First-principles data

fluorite-type GeO2 was studied in rigid-ion Morse (force field), where its total energy with respect to the rutile-type structure equals 756.6 meV atom⁻¹.